Ag₂GeS₃ in Cc, #9, +0.5% biaxial strain in the (010) plane
functional: DFT-HSE06
lowest optical-branch frequency at the BZ center (negative for an imaginary mode): 25.92 1/cm

ZrPtS₃Te in P3m1, #156, -1% biaxial strain in the (0001) plane
functional: r2SCAN+D3(BJ)
lowest optical-branch frequency at the BZ center (negative for an imaginary mode): 27.87 1/cm

MnSb₂ in I4/mcm, #140
functional: DFT-HSE06
lowest optical-branch frequency at the BZ center (negative for an imaginary mode): 38.76 1/cm

InAlTe₃ in Cc, #9
functional: DFT-r2SCAN
lowest optical-branch frequency at the BZ center (negative for an imaginary mode): 37.62 1/cm

Ca₂O₂Cl₃ in C2/m, #12, -2% uniaxial strain along [100]
functional: MACE-MPA-0 (machine-learned potential)
remark: doubtful: it relaxed to a cell whose proportions differ from the given one's by over 8%
lowest optical-branch frequency at the BZ center (negative for an imaginary mode): 82.78 1/cm

CdGa₄Sb₄Se in R3m, #160
functional: DFT-r2SCAN
lowest optical-branch frequency at the BZ center (negative for an imaginary mode): 30.42 1/cm
average κL at 300 K: 11.21 W/m·K
phonon thermal conductivity perpendicular to the c-axis at 300 K: 13.02 W/m·K
average κL at 300 K (isotopically pure): 11.44 W/m·K

ScPt2Al3 in P6/mmm
functional: PET-OMAD-S (machine-learned potential)
lowest optical-branch frequency at the BZ center (negative for an imaginary mode): -111.8 1/cm

Sr₃Au₂Mg₂P₄ in P3̄m1, #164
functional: DFT-PBEsol
lowest optical-branch frequency at the BZ center (negative for an imaginary mode): 47.01 1/cm

MgLaSn₂ in P4/mmm, #123
functional: DFT-PBEsol
lowest optical-branch frequency at the BZ center (negative for an imaginary mode): 68.78 1/cm

In6NP4As in P3m1, at 0.5 GPa
functional: optPBE-vdW
lowest optical-branch frequency at the BZ center (negative for an imaginary mode): 32.08 1/cm

ordered Si₀.₃₇₅Ge₀.₆₂₅ in Pmm2, #25
functional: SevenNet-l3i5 (machine-learned potential)
lowest optical-branch frequency at the BZ center (negative for an imaginary mode): 79.88 1/cm

Hf2NbV5S12 in P1, +3.6% biaxial strain in the (001) plane
functional: MACE-MPA-0 (machine-learned potential)
lowest optical-branch frequency at the BZ center (negative for an imaginary mode): 49.17 1/cm

CdSnAsSb in R3m, #160, +3% uniaxial strain along [0001]
functional: PET-OMat-S (machine-learned potential)
lowest optical-branch frequency at the BZ center (negative for an imaginary mode): 36.66 1/cm

YTlGeBr₆ in P312, #149
functional: SevenNet-l3i5 (machine-learned potential)
lowest optical-branch frequency at the BZ center (negative for an imaginary mode): 21.93 1/cm

CsLiMgO2 in C2/m
functional: HISS
lowest optical-branch frequency at the BZ center (negative for an imaginary mode): 36.77 1/cm

AlSiS in R3̄m, #166, at 2 GPa
functional: rev-vdW-DF2
lowest optical-branch frequency at the BZ center (negative for an imaginary mode): 79.18 1/cm
average κL at 300 K: 23.72 W/m·K
phonon thermal conductivity perpendicular to the c-axis at 300 K: 32.14 W/m·K
κL,c(300 K): 6.874 W/m·K
average κL at 300 K (isotopically pure): 24.17 W/m·K

PtAu₂Zn₃ in P4/mmm, #123
functional: HISS
lowest optical-branch frequency at the BZ center (negative for an imaginary mode): 47.86 1/cm

Zr₂CO in P4/mmm, #123
functional: rev-vdW-DF2
lowest optical-branch frequency at the BZ center (negative for an imaginary mode): 184.2 1/cm

Ba₃As₂O₈ in R3̄m, #166
functional: DFT-r2SCAN
lowest optical-branch frequency at the BZ center (negative for an imaginary mode): 49.65 1/cm
average κL at 300 K: 1.573 W/m·K
phonon thermal conductivity perpendicular to the c-axis at 300 K: 1.406 W/m·K
κL,c(300 K): 1.906 W/m·K
average κL at 300 K (isotopically pure): 1.575 W/m·K

ZrAgGa₂ in P4/mmm, #123
functional: BEEF-vdW
lowest optical-branch frequency at the BZ center (negative for an imaginary mode): 96.37 1/cm

YAgSe₂ in C2, #5
functional: DFT-PBEsol
lowest optical-branch frequency at the BZ center (negative for an imaginary mode): 46.97 1/cm
orientationally averaged electronic relative permittivity εr,∞: 9.627
n_avg (long-wavelength limit, mean over directions): 3.103

YTaN₂ in P6₃/mmc, #194
functional: PET-OMat-S (machine-learned potential)
lowest optical-branch frequency at the BZ center (negative for an imaginary mode): 94.62 1/cm

Pt₃Cd in Pm3̄m, #221
functional: DFT (LDA)
lowest optical-branch frequency at the BZ center (negative for an imaginary mode): 117.7 1/cm

ordered GaP₀.₄As₀.₆ in I4̄m2, #119
functional: DFT-PBEsol
lowest optical-branch frequency at the BZ center (negative for an imaginary mode): 62.19 1/cm